Computed values

Task: estimate the r2SCAN result for the (10-10) surface of Ti3N (R-3c).
Answer: work function 3.2 eV